Calculated properties

- G-phase Al12Mn: BLYP average DOS within approximately ±0.4 eV of the Fermi level 0.336 states/eV per atom
- Zr4MoIr3 (space group I4/mmm), neutral Ir-on-Zr antisite, 32-atom cell: GGA-PBEsol average DOS within approximately ±0.4 eV of the Fermi level 0.596 states/eV per atom
- YNi3AlB (space group P6/mmm), neutral C interstitial, 36-atom cell: BEEF-vdW average DOS within approximately ±0.4 eV of the Fermi level 0.581 states/eV per atom
- Al5PdY3 (space group P31m), neutral aluminum vacancy defect (6-fold site), 27-atom cell: r2SCAN meta-GGA average DOS within approximately ±0.4 eV of the Fermi level 0.383 states/eV per atom
- Hf2PSe2 (space group R-3m), Zr substituting for Hf, 1 in 14: r2SCAN meta-GGA average DOS within approximately ±0.4 eV of the Fermi level 0.278 states/eV per atom
- Al2Ru3Mo (space group P4/mmm), nickel incorporated on the aluminum sublattice, 1 in 8: r2SCAN+rVV10 average DOS within approximately ±0.4 eV of the Fermi level 0.682 states/eV per atom
- HfTi6CN6 (space group R3m), oxygen incorporated on the nitrogen sublattice (site 6 of 6), 16.7% O: HSE06 hybrid DFT average DOS within approximately ±0.4 eV of the Fermi level 0.317 states/eV per atom
- Cu2Ag (space group C2/m), platinum incorporated on the silver sublattice (13-fold site), 1 in 12: HSE06 hybrid DFT average DOS within approximately ±0.4 eV of the Fermi level 0.232 states/eV per atom